Crystal, System, Functional, Remark, Result
NiSi₂(111)/Si(111) interface (type B) with interstitial Cl, at a coverage of 1.95 × 10¹⁴ atoms cm⁻², hybrid DFT (HSE06), another sort of site lies lower; an idealized interface; the same calculation in r2SCAN failed its lab check, segregation energy from bulk Si -0.95 eV; dopant energy at the interface relative to that in bulk NiSi₂ -3.49 eV; energy to move the dopant from the silicon interior to the NiSi₂ interior 2.54 eV; ΔΦ_Bn (doped − undoped) -0.62 eV
As_Ge at the GeO₂/Ge(001) heterointerface, at a coverage of 1.55 × 10¹⁴ atoms cm⁻², DFT (r2SCAN), a nearly equal site gives another shift; an idealized interface; this method failed its lab check, segregation energy from bulk Ge -0.07 eV
B_Ge at the GaAs/Ge(001) heterointerface, at a coverage of 1.55 × 10¹⁴ atoms cm⁻², hybrid DFT (HSE06), -, segregation energy from bulk Ge -0.05 eV
Cl interstitial at the NiSi₀.₅Ge₀.₅(010)/Si₀.₅Ge₀.₅(001) interface, at a coverage of 1.62 × 10¹⁴ atoms cm⁻², DFT (r2SCAN), a lone dopant may differ; an idealized interface; this method failed its lab check, dopant energy at the interface relative to that in bulk Si₀.₅Ge₀.₅ -1.63 eV; dopant energy at the interface relative to that in bulk NiSi₀.₅Ge₀.₅ -2.78 eV; impurity energy difference (NiSi₀.₅Ge₀.₅ bulk minus Si₀.₅Ge₀.₅ bulk) 1.15 eV; ΔΦ_Bn (doped − undoped) -0.15 eV